Computed values

[GGA-PBEsol] pseudobrookite MgO₅Ti₂, Ir incorporated on the Mg sublattice, 1 in 6: calculated widest gap in the density of states around EF = 1.595 eV, calculated HOMO-LUMO energy gap ΔEHL = 0.000 eV [observed: undoped MgO5Ti2 (pseudobrookite, Cmcm): band gap = 3.4 eV]
[GGA-PBEsol] Ge₂LaPtRh(100) [No. 129], 4.3 Å film (remark: doubtful): electronic density of states near the Fermi level (within about 0.2 eV) = 0.685 states/eV per atom
[r2SCAN+rVV10] AlAs₂B₂P [No. 44], neutral As-site vacancy, 30-atom cell, from the pure elements (remark: doubtful: it includes the strain energy of another functional's geometry): ΔEf = 4.64 eV
[GGA-PBEsol] AlBiS₂(110) [No. 13], 9.6 Å film: γ_surf = 0.64 J/m2
[rev-vdW-DF2] PbSe₄Sn₃ [No. 6] (remark: doubtful): average electron effective mass = 0.20 mₑ
[MS1] CaSi2O5 [P-1], Fe substituting for Si (site 5 of 5), 1 in 8: total spin moment ms of the cell = 4 μ_B, highest spin moment of any atom = 3.233 μ_B
[HSE] Al₃IrSc₄ [No. 47], neutral Sc on the Ir site, 32-atom cell, from the pure elements (remark: doubtful: it includes the strain energy of another functional's geometry): ΔEf = 3.34 eV
[HISS] tetragonal Si₂Y: electronic density of states near the Fermi level (within about 0.2 eV) = 0.359 states/eV per atom